Simulation summary

Crystal; Space group; Method; Result
monoclinic PbTh₂O₅; C2/m, no. 12; r²SCAN+rVV10; formation energy -3.42 eV atom⁻¹
trigonal CsNaRe₂O₈; P3̄m1, no. 164; r²SCAN; "D_calc 4.28 g/cm³; energy of cohesion 5.30 eV atom⁻¹"
orthorhombic CaSiN₂; P2₁2₁2₁, no. 19; r²SCAN; formation energy -1.45 eV atom⁻¹
tetragonal AcAl₂Ge₂; I4/mmm, no. 139; r²SCAN; formation energy -0.43 eV atom⁻¹
tetragonal Ba₇MnHgGe; P4/nmm, no. 129; r²SCAN; magnetic moment per atom 0.04 μB/atom
hexagonal VMoN₂; P6̄m2, no. 187; PBE; formation energy -0.75 eV atom⁻¹
Li2SrCa2O4; R-3m; r²SCAN; formation energy -2.72 eV atom⁻¹
orthorhombic La₂LuFeO₆; Cmc2₁, no. 36; r²SCAN; computed E_g^dir 2.99 eV
triclinic Ni₂V₄O₁₃; P1̄, no. 2; r²SCAN+U; computed E_g^dir 0.41 eV
Nb2RuB2; P4/mnc; PBE; formation energy -0.64 eV atom⁻¹
monoclinic NaCo₃O₆; C2/m, no. 12; r²SCAN+U; volume 11.4 A^3/atom
rhombohedral Y₃Th₂P₄; R3̄m, no. 166; r²SCAN+rVV10; computed band-gap energy 0.00 eV